Calculated properties

1. hexagonal CdS, (10-10) face, 14.3 Å film: HSE06@PBE calculated energy band gap 2.29 eV; vs lab value: bulk CdS (P63mc): band gap 2.4 eV (bulk)
2. orthorhombic In6P2Sb3As (Pmm2): SevenNet-l3i5 (machine-learned potential) bulk modulus B 44 GPa
3. tetragonal AgNaSe (P4/nmm), neutral Ag-on-Na antisite (Ag_Na), 24-atom cell: r2SCAN mean outward NN displacement Δr around the defect -0.039 Å, maximum host-atom displacement 0.120 Å
4. trigonal ZrPI (P3m1), two-dimensional structure, 1 layer: HSE06 calculated energy band gap 2.35 eV
5. orthorhombic ordered TaAs0.5P0.5 (Imm2), (0 1 0) face, 5.1 Å film: PBEsol surface energy γ 2.90 J/m2
6. orthorhombic Si4CGe3 (Amm2), substitutional As on the Ge site (As_Ge) (site 2 of 2), 1 in 12: PBEsol a 3.728 Å, b 7.480 Å, lattice constant c 10.46 Å, doped-site bond distance d_avg, averaged over the 4 nearest neighbours 2.372 Å, relative change in mean atomic volume -0.215 %
7. monoclinic Fe2Re2HfMg (Pm): MACE-MPA-0 (machine-learned potential) Hill-averaged shear modulus GH 68.19 GPa, polycrystalline Young's modulus (Hill) 179.8 GPa, polycrystalline Poisson's ratio ν (Hill average) 0.319, polycrystalline longitudinal elastic wave velocity vl 4.569 km s⁻¹, speed of sound (shear waves, polycrystal) 2.358 km s⁻¹, Debye temperature derived from elastic moduli 315.2 K
8. hexagonal TaMoTe4 (P-6m2), substitutional Sb on the Mo site (Sb_Mo), 1 in 4: LDA (remark: doubtful: the cells may differ in a second way, such as a distortion that only some of them made, so their differences needn't come from the stated change) near-Fermi-level density of states (DOS, window half-width ≈ 0.4 eV) 0.642 states/eV per atom